First-principles data

| Formula | Case | Method | Remark | Change in E<sub>ads</sub> with respect to the pristine surface (positive = less strongly bound) [eV] |
|---|---|---|---|---|
| HCOO adsorbed on the (0001) surface of ruthenium precovered with 1.3 hfac per nm² | 1.59 nm² cell, hfac: hexafluoroacetylacetonate | RPBE//rev-vdW-DF2 | the same calculation in rev-vdW-DF2 missed its lab check on clean surfaces; the clean surface's cell may differ in width | 0.07 |